ordered Hf0.5Zr0.5GeO4 (P-1, triclinic) by r2SCAN+rVV10 → harmonic average of the effective mass of holes over crystal directions 1.865 mₑ
TeSe2 (C2, monoclinic), sheet, 3 layers by SCAN+rVV10 → harmonic average of the effective mass of holes over crystal directions 0.299 mₑ
MnTiF6 (Fm-3m, cubic) by PBEsol (remark: doubtful) → harmonic average of the effective mass of holes over crystal directions 1.416 mₑ
Ge2ZrF8 (C2/m) by rev-vdW-DF2 → harmonic average of the effective mass of holes over crystal directions 1.513 mₑ
TiRuO3 (P2_1/m, monoclinic) by PBEsol (remark: doubtful) → harmonic average of the effective mass of holes over crystal directions 3.292 mₑ
Ca2OCl2 (P-3m1, trigonal) by r2SCAN+D3(BJ) → harmonic average of the effective mass of holes over crystal directions 1.611 mₑ
BaMgAsH (P4/nmm, tetragonal) by LDA → harmonic average of the effective mass of holes over crystal directions 0.371 mₑ, G_VRH 27.04 GPa, VRH-averaged elastic modulus E 66.64 GPa, elastic constant C11 102.1 GPa, elastic constant C12 17.56 GPa
CaZnP (C2/m, monoclinic) by PBEsol → harmonic average of the effective mass of holes over crystal directions 1.101 mₑ, G_VRH 31.65 GPa, VRH-averaged elastic modulus E 81.40 GPa, Poisson's ratio from the Hill-averaged bulk and shear moduli 0.286, longitudinal sound velocity vl (polycrystalline) 5.359 km s⁻¹
Na3Sr3Sb2Bi (P-62m, hexagonal) by PBEsol → harmonic average of the effective mass of holes over crystal directions 0.213 mₑ, G_VRH 22.36 GPa, VRH-averaged elastic modulus E 53.84 GPa, elastic constant C11 54.58 GPa, elastic constant C12 13.69 GPa
K4H3F (I4/mmm, tetragonal) by rMS-RPBEl → harmonic average of the effective mass of holes over crystal directions 1.451 mₑ
Cd2Si2PAs3 (C2) by r2SCAN → harmonic average of the effective mass of holes over crystal directions 0.195 mₑ, G_VRH 36.66 GPa, VRH-averaged elastic modulus E 94.02 GPa, Poisson's ratio from the Hill-averaged bulk and shear moduli 0.282, longitudinal sound velocity vl (polycrystalline) 5.025 km s⁻¹, polycrystalline transverse sound velocity 2.766 km s⁻¹
AgCrP2S6 (P2/c, monoclinic), sheet, 1 layer by HSE06 (remark: not the ground state; doubtful) → harmonic average of the effective mass of holes over crystal directions 2.024 mₑ
ordered MoS0.5Se0.5Te (Cm, monoclinic) by rVV10 → harmonic average of the effective mass of holes over crystal directions 1.263 mₑ, G_VRH 21.94 GPa, VRH-averaged elastic modulus E 56.78 GPa, Poisson's ratio from the Hill-averaged bulk and shear moduli 0.294
BaCuAgO2 (C2/c, monoclinic) by r2SCAN → harmonic average of the effective mass of holes over crystal directions 0.953 mₑ, excess enthalpy over a mechanical mixture of I41/amd BaAg2O2 and I41/amd BaCu2O2 -10.36 meV per atom
Al3In3P2As3Sb (Pmm2, orthorhombic) by SCAN+rVV10 → harmonic average of the effective mass of holes over crystal directions 0.293 mₑ, excess enthalpy over a mechanical mixture of Pmm2 In6P2As3Sb and Pmm2 Al6P2As3Sb 15.25 meV per atom
ordered Cs0.5K2.5H2F (C2/m, monoclinic) by r2SCAN+D3(BJ)-ATM+SOC (remark: doubtful) → harmonic average of the effective mass of holes over crystal directions 1.847 mₑ
ordered In0.25Al0.75As0.75Sb0.25 (P3m1, trigonal) by PBEsol → harmonic average of the effective mass of holes over crystal directions 0.179 mₑ, G_VRH 31.46 GPa, VRH-averaged elastic modulus E 80.72 GPa, elastic constant C11 107.4 GPa, elastic constant C12 42.95 GPa
AlOCl (Pca21), sheet, 1 layer by r2SCAN+D3(BJ) (remark: doubtful) → harmonic average of the effective mass of holes over crystal directions 1.482 mₑ
AgZnPS4 (I-4, tetragonal) by WC → harmonic average of the effective mass of holes over crystal directions 0.767 mₑ, G_VRH 14.71 GPa, VRH-averaged elastic modulus E 39.06 GPa, elastic constant C11 53.54 GPa, elastic constant C12 21.46 GPa, elastic constant C13 35.06 GPa
Sc2AlIn3N6 (P31m, trigonal) by PBEsol (remark: doubtful) → harmonic average of the effective mass of holes over crystal directions 0.610 mₑ
Bi4SSe5 (Cm) by r2SCAN+D3(BJ) → harmonic average of the effective mass of holes over crystal directions 0.334 mₑ
SrNb2O6 (P-31m) by r2SCAN (remark: doubtful) → harmonic average of the effective mass of holes over crystal directions 3.642 mₑ
KTlCdSnTe4 (I222, orthorhombic) by r2SCAN+SOC → harmonic average of the effective mass of holes over crystal directions 0.690 mₑ
MgHgTe2 (P3m1) by SCAN (remark: doubtful: the gap is so narrow that the bands may be inverted) → harmonic average of the effective mass of holes over crystal directions 0.092 mₑ
ordered Hf0.75Ti0.25SSe (Cm, monoclinic) by r2SCAN+D3(BJ) → harmonic average of the effective mass of holes over crystal directions 0.270 mₑ
LiAl3In2S4Se4 (P-4, tetragonal) by SCAN+rVV10 → harmonic average of the effective mass of holes over crystal directions 1.419 mₑ
SrInGaO4 (Imma, orthorhombic) by r2SCAN → harmonic average of the effective mass of holes over crystal directions 2.286 mₑ, G_VRH 30.98 GPa, VRH-averaged elastic modulus E 86.45 GPa, excess enthalpy over a mechanical mixture of Fd-3m SrIn2O4 and Fd-3m SrGa2O4 7.801 meV per atom, Poisson's ratio from the Hill-averaged bulk and shear moduli 0.395, longitudinal sound velocity vl (polycrystalline) 5.557 km s⁻¹
CaAg2SiSe4 (I222, orthorhombic) by r2SCAN → harmonic average of the effective mass of holes over crystal directions 0.334 mₑ
Cs2AgIrCl6 (Fm-3m, cubic) by optB88-vdW → harmonic average of the effective mass of holes over crystal directions 2.699 mₑ
Ca2CdI6 (P-31m, trigonal), sheet, 1 layer by r2SCAN+D3(BJ) → harmonic average of the effective mass of holes over crystal directions 0.899 mₑ
HRhS2 (Pmn2_1, orthorhombic), sheet, 1 layer by rVV10 (remark: doubtful) → harmonic average of the effective mass of holes over crystal directions 1.755 mₑ
beta-CuI (P-3m1, trigonal), sheet, 1 layer by rVV10 → harmonic average of the effective mass of holes over crystal directions 0.542 mₑ